Simulation summary

Calculations on the reaction La-O-H* + TiCl4 → La-O-TiCl3* + HCl (next cycle's ligand exchange; following O-H* + LaCp3 → O-La(C5H5)2* + CpH and then O-La(C5H5)2* + H2O → O-La(C5H5)(OH)* + CpH and then O-La(C5H5)(OH)* + H2O → O-La(OH)2* + CpH; the grafted La is bonded to two O and two OH of the surface) on α-cristobalite SiO2(101) with 4.9 single silanols per nm² (1.63 nm² cell) with HSE06-D3(BJ)//r²SCAN+rVV10 (remark: the starting surface has a lower form) yield a vacuum-referenced LUMO level of the slab after the step and desorption of any gaseous product of -3.38 eV.
Calculations on Ir on Hf's site in monoclinic HfO2 (P21/c) (with the pure elements as reservoirs) with HSE06 (remark: an unsure finite-size correction; a hybrid suits this metal reservoir poorly; not checked against measurements) yield a formation energy in the -5 charge state with the Fermi level at the valence band maximum of 32.52 eV.
With RPBE//rev-vdW-DF2, we obtain for *CH₃CH₂I → *CH₃CHI + *H on PF₃*-precovered Ir(111), 2.9 PF₃* nm⁻² (slab cell with a surface area of 1.03 nm²) (remark: an adsorbed state may be short-lived; further bonds break past the saddle) an E_TS − E(separately adsorbed products) of 0.65 eV.